Calculated properties

crystal	symmetry	system	experiment	functional	remark	result
Ti2Nb3N5	P-6m2	-	-	HSE	-	density of states within about 0.2 eV of the Fermi level 0.105 states/eV per atom; spin polarisation near the Fermi level -73.86 %; largest spin moment on one atom 0.625 μB
PdIn2	I4/mcm	-	-	DFT-LDA	doubtful	density of states within about 0.2 eV of the Fermi level 0.380 states/eV per atom
Lu3C2	P-3m1	-	-	r2SCAN+SOC	-	density of states within about 0.2 eV of the Fermi level 0.398 states/eV per atom
BaPt3B2	P6/mmm	on the lattice of BaRh3B2	-	r²SCAN	-	density of states within about 0.2 eV of the Fermi level 0.501 states/eV per atom; Drude plasma energy (mean over directions) 5.172 eV; Drude plasma energy (in the basal plane) 4.806 eV; Drude plasma energy (along c) 5.835 eV; resistivity times mean free path, ρλ (mean over directions) 10.98 10⁻¹⁶ Ω m²; resistivity times mean free path, ρλ (in the basal plane) 11.64 10⁻¹⁶ Ω m²
Ba2Ag2AsBi	P-6m2	-	-	DFT-LDA	-	density of states within about 0.2 eV of the Fermi level 0.083 states/eV per atom
Sn2Si7C	R3m	+1.5% biaxial strain in the (0001) plane	-	DFT-LDA	-	density of states within about 0.2 eV of the Fermi level 0.101 states/eV per atom; energy relative to the unstrained cell 5.171 meV/atom; mean in-plane stress, positive in tension 2.799 GPa
Y2CuZnBi2O2	P-4m2	-	-	r²SCAN	-	density of states within about 0.2 eV of the Fermi level 0.142 states/eV per atom
P2Te5	C2/m	-	-	r2SCAN+SOC	-	density of states within about 0.2 eV of the Fermi level 0.092 states/eV per atom
TiIrHgAl	F-43m	-	-	r2SCAN+D3(BJ)-ATM	-	density of states within about 0.2 eV of the Fermi level 0.472 states/eV per atom; mean Fermi velocity 2.567 10⁵ m/s
HfZr3N	Pm-3m	-	-	SCAN	-	density of states within about 0.2 eV of the Fermi level 0.837 states/eV per atom
Ni2AlSi2	P-3m1	-	-	r2SCAN+rVV10	-	density of states within about 0.2 eV of the Fermi level 0.243 states/eV per atom
InZn5	P4/mmm	-	-	GGA-PBEsol	-	density of states within about 0.2 eV of the Fermi level 0.295 states/eV per atom; elastic constant C11 101.3 GPa; elastic constant C12 68.13 GPa; elastic constant C13 56.00 GPa; elastic constant C33 99.67 GPa; elastic constant C44 -4.92 GPa
Ba3CaAu	Pm-3m	-	-	WC+SOC	-	density of states within about 0.2 eV of the Fermi level 0.851 states/eV per atom
La6Al2O	Fm-3m	+1.5% uniaxial strain along [110], other dimensions held	-	GGA-PBEsol	-	density of states within about 0.2 eV of the Fermi level 1.057 states/eV per atom; energy relative to the unstrained cell 1.426 meV/atom; uniaxial stress, positive in tension 1.112 GPa
Mg5PdSn	P4/mmm	-	-	r2SCAN+SOC	-	density of states within about 0.2 eV of the Fermi level 0.260 states/eV per atom
HfAg5	P4/mmm	-	-	HISS	-	density of states within about 0.2 eV of the Fermi level 0.447 states/eV per atom
ScZr3Al2	P-4m2	-	-	AM05	-	density of states within about 0.2 eV of the Fermi level 0.837 states/eV per atom
In4AlN2Sb3	R3m	-	-	r2SCAN+D3(BJ)-ATM	doubtful	density of states within about 0.2 eV of the Fermi level 0.170 states/eV per atom
Ba2Cd3AuGe4	C222	-	-	HSE	-	density of states within about 0.2 eV of the Fermi level 0.165 states/eV per atom
Ti4Mg3	P6/mmm	on the lattice of Ti4Al3	-	DFT-LDA	-	density of states within about 0.2 eV of the Fermi level 1.448 states/eV per atom
L10 NiFe	P4/mmm	-1.5% uniaxial strain along [100]	unstrained Fe0.5Ni0.5 (alloy, Fm-3m): ordered moment 2.54 μB (single crystal, for Fe, 300 K, disordered, neutron scattering)	TPSS	-	density of states within about 0.2 eV of the Fermi level 0.604 states/eV per atom; spin polarisation near the Fermi level -38.77 %; largest spin moment on one atom 2.618 μB; energy relative to the unstrained cell 3.032 meV/atom; uniaxial stress, positive in tension -5.247 GPa
Ti3Au	I4/mmm	on the lattice of Ti3Cu	-	r²SCAN	-	density of states within about 0.2 eV of the Fermi level 1.207 states/eV per atom; Drude plasma energy (mean over directions) 3.972 eV; Drude plasma energy (in the basal plane) 4.383 eV; Drude plasma energy (along c) 2.984 eV; resistivity times mean free path, ρλ (mean over directions) 9.311 10⁻¹⁶ Ω m²; resistivity times mean free path, ρλ (in the basal plane) 8.069 10⁻¹⁶ Ω m²
YV2Al4	I4/mmm	on the lattice of YNb2Al4	-	HSE	-	density of states within about 0.2 eV of the Fermi level 0.421 states/eV per atom
Mg3Cu2In	P4/mmm	-1.5% biaxial strain in the (001) plane	-	PBEsol+SOC	-	density of states within about 0.2 eV of the Fermi level 0.293 states/eV per atom
ordered ScAl0.25Ga0.75	Cm	at 5 GPa	-	DFT-LDA	-	density of states within about 0.2 eV of the Fermi level 1.014 states/eV per atom
Mo3RuN4	P-3m1	-	-	DFT-LDA	-	density of states within about 0.2 eV of the Fermi level 0.591 states/eV per atom
CrRh3	Pm-3m	-	-	DFT-LDA	-	density of states within about 0.2 eV of the Fermi level 0.883 states/eV per atom; mean Fermi velocity 4.899 10⁵ m/s; spin polarisation near the Fermi level 39.81 %; largest spin moment on one atom 1.448 μB
Li3PTe4	I-43m	-	-	r²SCAN	-	density of states within about 0.2 eV of the Fermi level 0.109 states/eV per atom
CoWP2	P63/mmc	-	-	DFT-LDA	-	density of states within about 0.2 eV of the Fermi level 0.458 states/eV per atom
NiZnGa	Imma	-	-	SOGGA	-	density of states within about 0.2 eV of the Fermi level 0.360 states/eV per atom
NbTaAl	Imma	-	-	OFR2	-	density of states within about 0.2 eV of the Fermi level 0.709 states/eV per atom
ZrIrCoAl	F-43m	+2.4% biaxial strain in the (001) plane, other dimensions held	-	r²SCAN	-	density of states within about 0.2 eV of the Fermi level 0.275 states/eV per atom; mean Fermi velocity 4.749 10⁵ m/s; spin polarisation near the Fermi level 99.35 %; largest spin moment on one atom 1.384 μB; energy relative to the unstrained cell 21.50 meV/atom; mean in-plane stress, positive in tension 8.937 GPa